Relaxed structures from a DFT study of N on O's site next to N on O's site in Y2O3 (Ia-3)

They can include metastable forms, forms that only their symmetry keeps from distorting, and reference structures, such as a clean host or a free molecule. Many lattices were held, and may come from another functional. Learned potentials proposed many of the starting structures, and made any amorphous part.

A supercell with the defect (2 N, 94 O and 64 Y atoms, charge +3, net moment 1 μB), relaxed in HSE06:
160
Lattice="0 -10.6089 -10.6089 -10.6089 10.6089 0 10.6089 0 -10.6089" pbc="T T T"
O 6.797 -6.673 -20.17
O 9.552 -9.09 -19.845
O 1.38 -1.043 -19.733
Y -2.311 0.009 -18.591
Y 7.6 -5.315 -18.545
Y 5.277 -2.643 -18.191
Y -0.014 2.653 -18.205
O 9.232 -6.323 -17.421
O 3.912 -4.266 -17.403
O 1.377 1.061 -17.413
O 6.348 -6.786 -17.303
O 1.025 -3.817 -17.28
O -1.034 -1.484 -17.276
O 6.785 -3.924 -16.96
O -1.497 1.397 -16.971
O 3.803 -1.378 -16.947
Y -2.718 -2.267 -15.954
Y -0.018 0.084 -15.965
Y 5.291 -10.591 -15.907
Y 7.945 -7.597 -15.909
Y 5.306 -5.314 -15.906
Y 2.699 -3.031 -15.949
Y 2.662 2.339 -15.947
Y 0 5.316 -15.896
O 3.802 -6.684 -14.868
O 9.118 -3.927 -14.861
O -3.813 1.389 -14.87
O -1.538 -3.95 -14.832
O 1.517 -1.35 -14.835
O 1.069 1.511 -14.551
O 1.368 -4.281 -14.477
O 4.246 -3.825 -14.527
O -4.261 -1.471 -14.528
O 6.326 -1.488 -14.526
O -1.394 -1.004 -14.479
O -1.048 3.802 -14.536
O 3.921 -9.56 -14.428
O 6.68 -6.345 -14.43
O 3.939 1.058 -14.424
Y -0.022 -2.637 -14.057
Y 5.299 -7.951 -13.617
Y -2.394 -5.418 -13.35
Y 2.997 -5.316 -13.256
Y -3.013 0.022 -13.259
Y 7.605 -0.001 -13.26
Y 2.392 0.103 -13.347
Y -2.31 5.308 -13.259
Y 0.011 -7.955 -12.921
Y 5.289 -2.664 -12.912
Y -5.296 -2.638 -12.915
Y -0.014 2.652 -12.924
O 1.365 -6.317 -12.061
O 6.676 -4.251 -12.106
O -3.746 -4.197 -12.056
O -6.681 -1.052 -12.108
O 3.752 -1.105 -12.05
O -1.367 1.01 -12.066
O 1.386 4.214 -12.102
O 4.253 -6.798 -11.996
O -4.26 1.501 -11.996
O 6.334 1.495 -11.991
O 4.273 3.812 -11.99
O -1.052 6.788 -11.983
O 1.488 -9.213 -11.661
O -1.488 -6.572 -11.664
N -0.173 -3.213 -11.715
N 0.533 -2.267 -11.726
O 6.739 -1.373 -11.656
O 1.488 1.266 -11.668
O -1.491 3.908 -11.662
O 3.823 -3.949 -11.633
O -3.827 -1.356 -11.635
Y 0.005 -10.6 -10.612
Y 2.69 -7.628 -10.612
Y -7.953 -2.308 -10.611
Y -5.329 0.021 -10.611
Y 5.299 0.024 -10.61
Y -2.689 2.322 -10.616
Y 7.949 2.319 -10.612
Y 2.655 2.988 -10.612
Y -5.284 5.284 -10.611
Y -0.01 5.299 -10.614
Y 5.302 5.28 -10.611
Y -2.663 7.615 -10.611
Y 0.066 -5.45 -10.452
Y -0.061 0.139 -10.466
Y -2.82 -2.911 -10.447
Y 2.811 -2.404 -10.431
O -6.795 1.38 -9.559
O 3.806 1.377 -9.561
O -3.81 3.923 -9.56
O 1.491 6.677 -9.57
O -1.497 9.242 -9.568
O 1.526 -3.977 -9.487
O -1.495 -1.345 -9.543
O 1.077 -6.838 -9.194
O -1.401 -4.227 -9.218
O -4.307 -3.801 -9.201
O -6.344 -1.484 -9.225
O 4.307 -1.487 -9.191
O 1.397 -1.07 -9.191
O -1.06 1.518 -9.209
O 1.052 3.789 -9.236
O -4.272 6.791 -9.225
O -3.926 1.045 -9.119
O 6.679 1.051 -9.143
O -6.673 4.253 -9.113
O 3.926 4.261 -9.145
O -1.386 6.351 -9.125
Y 0.007 -2.657 -8.288
Y -5.302 2.65 -8.296
Y 5.301 2.655 -8.305
Y -0.004 7.959 -8.313
Y -7.615 0 -7.964
Y -2.999 5.307 -7.965
Y 2.303 5.301 -7.981
Y 2.348 -5.325 -7.896
Y -2.338 0.006 -7.914
Y 3.004 0.015 -7.935
Y 0.011 2.654 -7.598
Y -5.286 7.952 -7.582
O -3.934 -1.049 -6.787
O 1.373 1.028 -6.806
O -1.382 4.243 -6.805
O -6.675 6.356 -6.778
O -3.922 9.577 -6.794
O 1.047 -3.807 -6.669
O -1.053 -1.5 -6.686
O -6.35 1.49 -6.682
O 4.255 1.493 -6.69
O -4.261 3.816 -6.682
O -1.492 1.373 -6.353
O 1.488 3.915 -6.361
O 3.816 -1.375 -6.346
O -9.127 3.927 -6.335
O -3.809 6.687 -6.339
Y 0.01 5.231 -5.355
Y -2.655 -2.317 -5.286
Y -5.289 -0.002 -5.319
Y -0.004 -0.011 -5.292
Y 2.654 2.3 -5.298
Y -2.665 2.961 -5.343
Y -5.321 5.307 -5.317
Y -7.958 7.623 -5.282
O 1.483 -1.375 -4.253
O -3.823 1.376 -4.261
O -6.788 3.927 -4.26
O 1.039 1.501 -3.926
O -1.072 3.792 -3.945
O -6.329 6.791 -3.913
O -1.391 -1.046 -3.806
O -3.941 4.241 -3.815
O -9.224 6.353 -3.798
Y -0.003 -2.651 -2.985
Y -5.307 2.651 -3.001
Y 2.303 0 -2.651
Y -7.609 5.305 -2.651
O -1.389 1.091 -1.492
O -9.563 9.128 -1.373
O -6.742 6.68 -1.047
